Simulation summary

| crystal | space group | theory | result |
|---|---|---|---|
| Hf2ScGe2 | P4/mbm | r2SCAN | states at the Fermi level per eV per atom of its element (Sc 3d) 0.92; states at the Fermi level per eV per atom of its element (Hf 5d) 0.77; states at the Fermi level per eV per atom of its element (Ge 4s) 0.005; states at the Fermi level per eV per atom of its element (Ge 4p) 0.091 |
| Mo2N | R-3m | r2SCAN | states at the Fermi level per eV per atom of its element (Mo 4d) 0.73; states at the Fermi level per eV per atom of its element (N 2p) 0.094 |